Task: estimate the ωB97X-D3(BJ) result for the gas-phase proton-transfer reaction Al(CH3)2(OH) + H2O → Al(CH3)(OH)2 + CH4.
Answer: Al-C distance (reacting bond in the first reactant) 1.94 Å, Al-C Mayer bond order (reacting bond in the first reactant) 1.08, Hirshfeld charge on the Al in the first reactant 0.62 e, H-O distance (reacting bond in the second reactant) 0.96 Å and H-O Mayer bond order (reacting bond in the second reactant) 1.00

Task: estimate the ωB97X-D3(BJ) result for the gas-phase proton-transfer reaction Al(C2H5)3 + HBr → Al(C2H5)2Br + C2H6.
Answer: Al-C distance (reacting bond in the first reactant) 1.96 Å, Al-C Mayer bond order (reacting bond in the first reactant) 1.03, Hirshfeld charge on the Al in the first reactant 0.57 e, H-Br distance (reacting bond in the second reactant) 1.42 Å and H-Br Mayer bond order (reacting bond in the second reactant) 0.99

Q: What does ωB97X-D3(BJ) give for the product complex of the gas-phase ligand exchange Rh(CH2CHCH2)3 + Al(N(CH3)2)3 → Rh(CH2CHCH2)2(N(CH3)2) + Al(CH2CHCH2)(N(CH3)2)2 (S = 0)?
A: The Al-C distance (bond that the reaction forms) is 2.00 Å and the Al-C Mayer bond order (bond that the reaction forms) is 1.17.

Q: What does ωB97X-D3(BJ) give for the post-reactive complex for Al(C2H5)3 + SiCl(CH3)3 → Al(C2H5)2Cl + Si(CH2CH3)(CH3)3 (ligand exchange, gas phase) (S = 0)?
A: The Al-C distance (bond that the reaction breaks) is 2.58 Å, the Al-C Mayer bond order (bond that the reaction breaks) is 0.24, the Si-Cl distance (bond that the reaction breaks) is 4.43 Å, the Si-Cl Mayer bond order (bond that the reaction breaks) is 0.00, the Al-Cl distance (bond that the reaction forms) is 2.14 Å and the Al-Cl Mayer bond order (bond that the reaction forms) is 1.09.

Task: estimate the ωB97X-D3(BJ) result for an intermediate of the gas-phase ligand exchange PtH2(CH3)Cp + AlH3 → PtH3Cp + AlH2(CH3) (singlet spin state, old bonds retained alongside the new).
Answer: Al-C distance (bond that the reaction forms) 2.09 Å and Al-C Mayer bond order (bond that the reaction forms) 0.70

Q: What does ωB97X-D3(BJ) give for the gas-phase protolysis Al(C2H5)I2 + HI → AlI3 + C2H6?
A: The Al-C distance (reacting bond in the first reactant) is 1.94 Å, the Al-C Mayer bond order (reacting bond in the first reactant) is 1.09, the Hirshfeld charge on the Al in the first reactant is 0.43 e, the H-I distance (reacting bond in the second reactant) is 1.61 Å and the H-I Mayer bond order (reacting bond in the second reactant) is 0.99.

Task: estimate the ωB97X-D3(BJ) result for an intermediate of the gas-phase ligand exchange Sc(Me-amd)Cp2 + AlH3 → ScH(Me-amd)Cp + AlH2Cp (singlet, with both the old and the new bonds; Me-amd: N,N'-dimethylacetamidinate).
Answer: Al-C distance (bond that the reaction forms) 2.13 Å and Al-C Mayer bond order (bond that the reaction forms) 0.79

Q: What does ωB97X-D3(BJ) give for an intermediate of the gas-phase ligand exchange PtH(MeCp)(CH3)2 + AlH3 → PtH2(MeCp)(CH3) + AlH2(CH3) (singlet spin state, old bonds retained alongside the new)?
A: The Al-C distance (bond that the reaction forms) is 2.21 Å and the Al-C Mayer bond order (bond that the reaction forms) is 0.48.

Task: estimate the ωB97X-D3(BJ) result for the reactant complex of the gas-phase ligand exchange Ru(CH3)Cp(CO)2 + AlCl3 → Ru(CH3)Cl(CO)2 + AlCpCl2 (S = 0).
Answer: Al-C distance (bond that the reaction forms) 4.27 Å and Al-C Mayer bond order (bond that the reaction forms) 0.00

Q: What does ωB97X-D3(BJ) give for the transition state of the gas-phase protolysis Al(C2H5)F2 + HF → AlF3 + C2H6 (singlet path)?
A: The Al-C distance (breaking bond) is 2.03 Å, the Al-C Mayer bond order (breaking bond) is 0.83, the H-F distance (breaking bond) is 1.07 Å, the H-F Mayer bond order (breaking bond) is 0.59, the Al-F distance (forming bond) is 1.90 Å and the Al-F Mayer bond order (forming bond) is 0.51.

Task: estimate the ωB97X-D3(BJ) result for the TS for gas-phase protolytic ligand exchange between Al(CH3)2Cl and CH3C(O)OH forming Al(CH3C(O)O)(CH3)Cl with release of CH4 (on the singlet potential energy surface).
Answer: Al-C distance (breaking bond) 2.08 Å, Al-C Mayer bond order (breaking bond) 0.70, H-O distance (breaking bond) 1.21 Å, H-O Mayer bond order (breaking bond) 0.48, Al-O distance (forming bond) 1.85 Å and Al-O Mayer bond order (forming bond) 0.69

Q: What does ωB97X-D3(BJ) give for the product complex of the gas-phase reaction Al(CH3CH(CH3)O)(CH3)2 + Si(NH2)(OSiH3)3 → Al(CH3CH(CH3)O)(CH3)(NH2) + Si(CH3)(OSiH3)3 (singlet; second reactant: a molecular model of an amino group on oxide; surface modeled: silicon oxynitride)?
A: The Al-C distance (bond that the reaction breaks) is 4.22 Å, the Al-C Mayer bond order (bond that the reaction breaks) is 0.00, the Si-N distance (bond that the reaction breaks) is 3.66 Å, the Si-N Mayer bond order (bond that the reaction breaks) is 0.00, the Al-N distance (bond that the reaction forms) is 1.80 Å and the Al-N Mayer bond order (bond that the reaction forms) is 1.16.